Computed values

formula; space group; system; method; remark; result
Ti2ZrHfC2N2; C2/m, #12; -; DFT (LDA); -; average DOS within approximately ±0.4 eV of the Fermi level 0.334 states/eV per atom
Pd2La8Se2S3O; C2/m, #12; external pressure of 1.5 GPa; optB88-vdW; -; average DOS within approximately ±0.4 eV of the Fermi level 0.628 states/eV per atom
Ru2Ag2Co intermetallic; R3m, #160; uud spin arrangement; DFT-r2SCAN; -; "average DOS within approximately ±0.4 eV of the Fermi level 0.779 states/eV per atom; spin polarization around the Fermi energy -5.06 %; maximum local spin moment 2.010 μB; ΔE with respect to the parallel-spin start 1.443 meV per Co atom"
Cd3Y4Fe2 intermetallic; P2/m, #10; non-spin-polarized; DFT-HSE06; -; average DOS within approximately ±0.4 eV of the Fermi level 0.551 states/eV per atom
Pb3Pt3Se5Te; P3m1, #156; -; DFT (LDA); -; average DOS within approximately ±0.4 eV of the Fermi level 0.460 states/eV per atom
Mo3Co4Ni5 intermetallic; P4/mmm, #123; -2.25% uniaxial deformation along [110]; revTPSS; -; average DOS within approximately ±0.4 eV of the Fermi level 1.276 states/eV per atom
Pt10NiPd intermetallic; Cm, #8; -; DFT-r2SCAN; doubtful; "average DOS within approximately ±0.4 eV of the Fermi level 0.965 states/eV per atom; spin polarization around the Fermi energy -5.89 %; maximum local spin moment 1.163 μB"
Mn2B (manganese boride); Fddd, #70; biaxial ε_∥ = +1.5%, (100) plane; TPSS; -; average DOS within approximately ±0.4 eV of the Fermi level 1.039 states/eV per atom